First-principles data

La2NiSnO6 [P4/mmm], at 3 GPa
functional: r2SCAN
(V − V0)/V0: -1.628 %

Cd3PtGa3Ge2 [P-62m], at 6 GPa
functional: r2SCAN
(V − V0)/V0: -6.160 %

Sc₃NiZn₂ intermetallic [P-3m1], at 6 GPa
functional: r2SCAN
(V − V0)/V0: -5.606 %

Pt₄S (platinum sulfide) [P-42₁c], at 5 GPa
functional: r2SCAN
(V − V0)/V0: -2.362 %

Hg7Se6Te [R3m], at 1.5 GPa
functional: r2SCAN
(V − V0)/V0: -2.860 %

Bi₆O₈S [R-3], at 10 GPa
functional: PBEsol
(V − V0)/V0: -12.87 %

Nb5Ge3 [I4/mcm], at 5 GPa
functional: r2SCAN
(V − V0)/V0: -2.436 %

C40 TiSi₂ [P6₂22], at 4.5 GPa
functional: r2SCAN
(V − V0)/V0: -2.780 %